Simulation summary

Crystal  Symmetry  Case  Method  Remark  Result  experiment
Ag2InGa2Sn3  C222  -  r²SCAN  -  theoretical density 7.718 g/cc; average nearest-neighbor distance 3.080 Å; average distance from In to its 12 nearest neighbors 3.153 Å; average distance from Ga to its 12 nearest neighbors 3.160 Å  -
Lu$_4$Ru$_7$Ge$_6$  Im-3m  neutral ruthenium-on-lutetium antisite defect (RuLu), supercell size: 34 atoms, reference: pure elements  PET-MAD-S 1.6 (machine-learned potential)  -  E$_f$ 2.95 eV  -
SrScSb  P4/nmm  hafnium at the scandium position (HfSc), site fraction 1/8  PET-OMat-S (machine-learned potential)  -  substitution energy 0.67 eV  -
Ni$_3$Sb  I4/mmm  (100) facet, film 5.5 angstroms in thickness  HISS  doubtful: it includes the strain energy of another functional's geometry  specific surface energy 1.84 J/m2  -
A15 Ta$_3$Sn  -  iridium at the tin position (IrSn), site fraction 1/8  r²SCAN  -  density of electronic states g(E) within roughly 0.4 eV on either side of the Fermi level 0.878 states/eV per atom  -
Sr$_2$OTe  Cmcm  (110) facet, film 4.1 angstroms in thickness  r2SCAN+D3(BJ)-ATM  -  computed minimum direct band gap 2.195 eV  -
calcite CaCO$_3$  -  silicon at the carbon position (SiC), site fraction 1/8  RS-DDH  -  computed maximum bandgap in the neighbourhood of the Fermi energy 8.288 eV; computed HOMO-LUMO gap 8.288 eV  -
Y5SnSe4  I4/m  Te substituting for Se, 1 in 12  HISS  -  density of electronic states g(E) within roughly 0.4 eV on either side of the Fermi level 0.350 states/eV per atom  -
Ta$_2$NbWC$_3$  R3m  chromium at the niobium position (CrNb), site fraction 1/4  SCAN+rVV10  doubtful: it includes the strain energy of another functional's geometry  substitution energy 1.86 eV  -
ordered AgIn$_{0.5}$Ga$_{0.5}$Se$_{0.5}$Te$_{1.5}$  P1  -  PBEsol+D3(BJ)  doubtful: the gap is so narrow that the bands may be crossed or inverted  computed bandgap 0.13 eV  -
ordered Mg$_{0.25}$Hg$_{0.125}$Zn$_{0.625}$S  P3m1  phosphorus at the sulfur position (PS) (site 3 of 8), site fraction 1/24  rMS-RPBEl  -  computed maximum bandgap in the neighbourhood of the Fermi energy 1.397 eV; computed HOMO-LUMO gap 0.000 eV  -
Ca$_3$AuSn$_3$Ge$_2$  P31m  neutral germanium vacancy defect (VGe), supercell size: 27 atoms, reference: pure elements  N12  doubtful: it includes the strain energy of another functional's geometry  E$_f$ 0.79 eV  -
LaY$_2$In$_6$  P6/mmm  (10-10) facet, film 22.1 angstroms in thickness  HSE06  -  computed bandgap 0.00 eV  -
Ti$_2$GaC  R3m  aluminum at the gallium position (AlGa), doped with 25% aluminum  GGA-PBEsol  -  density of electronic states g(E) within roughly 0.4 eV on either side of the Fermi level 0.418 states/eV per atom  -
sulphotsumoite (Bi$_3$Te$_2$S)  -  antimony at the bismuth position (SbBi) (next to 6 Te), site fraction 1/18  HSE06+D3(BJ)  -  computed HOMO-LUMO gap 0.080 eV  -
FeSi-type OsSi  P2$_1$3  -  evGW0@PBEsol  -  computed bandgap 0.90 eV  band gap 0.34 eV (direct)
Nb$_3$In  Pm-3n  -  r2SCAN+D3(BJ)  -  density of electronic states g(E) within roughly 0.4 eV on either side of the Fermi level 1.233 states/eV per atom  -
ordered MoS$_{1.5}$Te$_{0.5}$  Pmc2$_1$  neutral molybdenum-on-tellurium antisite defect (MoTe), supercell of 24 atoms  LDA  -  net spin magnetisation per cell 2 μ_B; maximum site-projected spin moment 2.074 μ_B  -
EuCd2Sb2  P-3m1  (10-11) surface, 10.7 Å film  HSE06  -  ionisation energy 4.04 eV  -
CoCrP$_2$  P2$_1$/m  (010) facet, film 10.7 angstroms in thickness  MS-B86bl  -  computed bandgap 0.00 eV  -
RbZnP  P-6m2  -  r2SCAN+D3(BJ)  -  formation energy from the elements -0.55 eV per atom  -
Ti$_{10}$Ga$_6$C  P-31m  germanium at the gallium position (GeGa), site fraction 1/18  r²SCAN  -  substitution energy -0.73 eV  -
NbPd$_2$Al  P4/mmm  neutral niobium-on-aluminum antisite defect (NbAl), supercell size: 32 atoms, reference: pure elements  PET-MAD-S 1.6 (machine-learned potential)  -  E$_f$ 2.35 eV  -
BaYBi  I4/mmm  (100) surface, 7.3 Å film  LDA  -  density of electronic states g(E) within roughly 0.2 eV on either side of the Fermi level 1.042 states/eV per atom  -